Crystal; Symmetry; System; Functional; Calculated Eg [eV]
(11-20) La2GaAl2Ge surface; P-6m2; 6.5 Å slab; optB88-vdW; 0.00